When Me-amd elimination, SiI2N(C(CH3)(NCH3))(CH3)* → Me-amd* + SiI2*, on Ni/Si-terminated NiSi(010) (b < a < c axis convention) (Me-amd: N,N'-dimethylacetamidinate) is calculated with harmonic transition-state theory on RPBE//rev-vdW-DF2, the 200 °C forward rate constant, log10(k/s⁻¹) is 3.5, the 300 °C forward rate constant, log10(k/s⁻¹) is 5.3, the 400 °C forward rate constant, log10(k/s⁻¹) is 6.5 and the 300 °C reverse rate constant per site at unit coverages, log10(k/s⁻¹) is -5.8.
We ran harmonic transition-state theory on RPBE//rev-vdW-DF2 on the reaction Mo(cyclo[CCHCHCHCH])(Cp)* → Mo(Cp)* + cyclo[CCHCHCHCH]* on Mo/Si-terminated tetragonal MoSi2(110) (remark: an adsorbate's ring lies on the surface, and has nearly left its metal; the saddle has no imaginary mode on a rigid slab) and found that its 200 °C forward rate constant, log10(k/s⁻¹) is 4.8, its 300 °C forward rate constant, log10(k/s⁻¹) is 6.2 and its 400 °C forward rate constant, log10(k/s⁻¹) is 7.2.
When the reaction TaCp2N* → TaCp2* + N* on N-terminated ε-TaN(10-11) is calculated with harmonic transition-state theory on rev-vdW-DF2 (remark: this method missed its lab check on barriers; an adsorbate's ring lies on the surface, and has nearly left its metal; the saddle has no imaginary mode on a rigid slab; the barrier may be far too high, as the path may not begin at the reactant's lowest pose), the 200 °C forward rate constant, log10(k/s⁻¹) is -3.9, the 300 °C forward rate constant, log10(k/s⁻¹) is -1.1 and the 400 °C forward rate constant, log10(k/s⁻¹) is 0.8.
We ran harmonic transition-state theory on r2SCAN+rVV10//rev-vdW-DF2 on the elementary step Si2H6(ads) + F(ads) → SiH3SiH2(ads) + HF(ads) on C54-TiSi2(111) (Si termination) precovered with 15.4 F nm⁻² (1.36 nm² cell) (remark: the same calculation in rev-vdW-DF2 missed its lab check on clean surfaces' barriers; the surface itself rearranges; the layer rearranges into a lower form than its reference; it may split as it lands; an adsorbed state may be short-lived; the layer has a lower arrangement that the search missed; may include a further rebuilding of the surface) and found that its log10(kf/s⁻¹) at 200 °C, per site at unit coverages is -12.8, its log10(kf/s⁻¹) at 300 °C, per site at unit coverages is -8.6 and its log10(kf/s⁻¹) at 400 °C, per site at unit coverages is -5.6.
When the reaction Rh(MeCp)* + O* → Rh* + cyclo[C(CH3)(O)CHCHCHCH]* on Rh(211) is calculated with harmonic transition-state theory on r2SCAN+rVV10//rev-vdW-DF2 (remark: the same calculation in rev-vdW-DF2 missed its lab check on barriers; an adsorbate's ring lies on the surface, and has nearly left its metal; the saddle is only one stage's, and another may be higher; a much lower path may exist; DFT didn't follow the whole path; the slab's lower magnetic state isn't used), the log10(kf/s⁻¹) at 200 °C, per site at unit coverages is -10.9, the log10(kf/s⁻¹) at 300 °C, per site at unit coverages is -6.7 and the log10(kf/s⁻¹) at 400 °C, per site at unit coverages is -3.8.
We ran harmonic transition-state theory on rev-vdW-DF2 on the reaction Ru(acac)3* → Ru(acac)2* + acac* on Ru(0001) precovered with 5.7 CO per nm² (1.59 nm² cell, acac: acetylacetonate) (remark: this method missed its lab check on clean surfaces' barriers; the path may rise further; only an estimate, as no saddle converged; may be too fast, as any rise to the separated fragments isn't counted) and found that its 200 °C forward rate constant, log10(k/s⁻¹) is 4.0, its 300 °C forward rate constant, log10(k/s⁻¹) is 5.5 and its 400 °C forward rate constant, log10(k/s⁻¹) is 6.5.
When Al(N(CH3)2)(Cp)* → Al(Cp)* + N(CH3)2* at the Al-terminated NiAl(100) surface is calculated with harmonic transition-state theory on rev-vdW-DF2 (remark: this method missed its lab check on barriers; an adsorbate's ring lies on the surface, and has nearly left its metal), the 200 °C forward rate constant, log10(k/s⁻¹) is 1.9, the 300 °C forward rate constant, log10(k/s⁻¹) is 3.9, the 400 °C forward rate constant, log10(k/s⁻¹) is 5.3 and the 300 °C reverse rate constant per site at unit coverages, log10(k/s⁻¹) is 4.6.
When the surface reaction SiH4* → SiH3* + H* over PtSi(011), Si-terminated, axes b < a < c, with a preadsorbed Si density of 15.8 per nm² (1.58 nm² cell) is calculated with harmonic transition-state theory on r2SCAN+rVV10//rev-vdW-DF2 (remark: the same calculation in rev-vdW-DF2 missed its lab check on clean surfaces' barriers; the search may have missed a lower arrangement of the layer), the 200 °C forward rate constant, log10(k/s⁻¹) is 6.3, the 300 °C forward rate constant, log10(k/s⁻¹) is 7.1, the 400 °C forward rate constant, log10(k/s⁻¹) is 7.7 and the log10 of the reactive sticking coefficient at 300 °C is -4.6.
When the dissociation of adsorbed SiH3Cl into adsorbed SiH3 and Cl on the Co-covered, Si-terminated CoSi2(111) surface (5.4 Co nm⁻²) (1.12 nm² cell) is calculated with harmonic transition-state theory on r2SCAN+rVV10//rev-vdW-DF2 (remark: the same calculation in rev-vdW-DF2 missed its lab check on clean surfaces' barriers; may include the slab's own magnetism; an adsorbed state may be short-lived; it may split as it lands; the barrier may be too low, as DFT didn't follow the whole path), the 200 °C forward rate constant, log10(k/s⁻¹) is 7.8, the 300 °C forward rate constant, log10(k/s⁻¹) is 8.6 and the 400 °C forward rate constant, log10(k/s⁻¹) is 9.1.
We ran harmonic transition-state theory on r2SCAN+rVV10//rev-vdW-DF2 on the elementary step Al(C2H5)3* ⟶ Al(C2H5)2* + C2H5* on RuAl(100) (Al termination) precovered with 7.4 CO/nm² (1.07 nm² cell) (remark: the same calculation in rev-vdW-DF2 missed its lab check on clean surfaces' barriers; the layer rearranges into a lower form than its reference; the barrier may be too high, as the path starts above the reactants' lowest state; the surface itself rearranges; the layer rearranges into a higher form than its reference, and a lower one may exist; an earlier saddle may be higher; may be too fast, as any rise to the separated fragments isn't counted) and found that its 200 °C forward rate constant, log10(k/s⁻¹) is 5.7, its 300 °C forward rate constant, log10(k/s⁻¹) is 6.9 and its 400 °C forward rate constant, log10(k/s⁻¹) is 7.7.
We ran harmonic transition-state theory on optB88-vdW//rev-vdW-DF2 on NH* + O* → OH* + N* on HfN (100), mixed Hf–N terminated surface (remark: the same calculation in rev-vdW-DF2 missed its lab check on barriers) and found that its log10(kf/s⁻¹) at 200 °C, per site at unit coverages is 2.2, its log10(kf/s⁻¹) at 300 °C, per site at unit coverages is 3.9, its log10(kf/s⁻¹) at 400 °C, per site at unit coverages is 5.1 and its 300 °C reverse rate constant per site at unit coverages, log10(k/s⁻¹) is 11.0.
When chlorine transfer to the surface (WCl6* → WCl5* + Cl*) on tetragonal WSi2(112) with Si termination and an initial Si adatom density of 14.5 nm⁻² (1.24 nm² cell) is calculated with harmonic transition-state theory on RPBE//rev-vdW-DF2 (remark: the layer rearranges into a lower form than its reference; an adsorbed state may be short-lived; the search may have missed a lower arrangement of the layer), the 200 °C forward rate constant, log10(k/s⁻¹) is 12.5, the 300 °C forward rate constant, log10(k/s⁻¹) is 12.5 and the 400 °C forward rate constant, log10(k/s⁻¹) is 12.5.
We ran harmonic transition-state theory on r2SCAN+rVV10//rev-vdW-DF2 on the reaction IrO(EtCp)* → IrO* + (EtCp)* on Ir(211) (remark: the same calculation in rev-vdW-DF2 missed its lab check on barriers; an adsorbate's ring lies on the surface, and has nearly left its metal; no saddle, as the path falls straight to the products) and found that its 200 °C forward rate constant, log10(k/s⁻¹) is 12.2, its 300 °C forward rate constant, log10(k/s⁻¹) is 12.3 and its 400 °C forward rate constant, log10(k/s⁻¹) is 12.3.
We ran harmonic transition-state theory on r2SCAN+rVV10//rev-vdW-DF2 on the reaction SiH(CH3)3* → SiH(CH3)2* + CH3* on Mo(110) precovered with 8.0 Cl per nm² (1.12 nm² cell) (remark: the same calculation in rev-vdW-DF2 missed its lab check on clean surfaces' barriers; the barrier may be too high, as the path starts above the reactants' lowest state; the layer rearranges into a higher form than its reference, and a lower one may exist; may be too fast, as any rise to the separated fragments isn't counted) and found that its 200 °C forward rate constant, log10(k/s⁻¹) is -14.8, its 300 °C forward rate constant, log10(k/s⁻¹) is -10.4, its 400 °C forward rate constant, log10(k/s⁻¹) is -7.4 and its common logarithm of the reaction probability per surface collision from the gas phase at 300 °C, layer blocking not included is -23.1.
We ran harmonic transition-state theory on r2SCAN+rVV10//rev-vdW-DF2 on the reaction cyclo[C(CH3)(Si)CHCHCHCH]* → (MeCp)* + Si* on Si-terminated ZrSi2(021) (axes c < a < b) (remark: the same calculation in rev-vdW-DF2 missed its lab check on barriers) and found that its 200 °C forward rate constant, log10(k/s⁻¹) is 9.3, its 300 °C forward rate constant, log10(k/s⁻¹) is 9.8, its 400 °C forward rate constant, log10(k/s⁻¹) is 10.2 and its 300 °C reverse rate constant per site at unit coverages, log10(k/s⁻¹) is 6.9.
We ran harmonic transition-state theory on optB88-vdW//rev-vdW-DF2 on the reaction Sc(N(CH3)2)* → Sc(CH3NCH2)* + H* on Sc/Si-terminated ScSi(010) (axes c < a < b) (remark: the same calculation in rev-vdW-DF2 missed its lab check on barriers; the barrier may be too low, as DFT didn't follow the whole path) and found that its 200 °C forward rate constant, log10(k/s⁻¹) is 7.4, its 300 °C forward rate constant, log10(k/s⁻¹) is 8.4, its 400 °C forward rate constant, log10(k/s⁻¹) is 9.0 and its 300 °C reverse rate constant per site at unit coverages, log10(k/s⁻¹) is 3.5.